amorphous SiO2 with 4.1 OH per nm², MoCl5 adsorbed on a full inhibitor layer of 1,2,4-triazole (bound by triazole + OH* → C2H2N3* + H2O; 3.4 per nm²), 1.45 nm² cell by r2SCAN+rVV10 (remark: one patch of a glass that a learned potential made; the slab has a lower form) → shortest molybdenum–nitrogen distance, from the molecule to an inhibitor 2.27 Å, z(Mo, precursor) − z(top heavy atom, undisturbed layer) 0.7 Å, sum of the Bader net atomic charges over the adsorbed molecule -0.13 e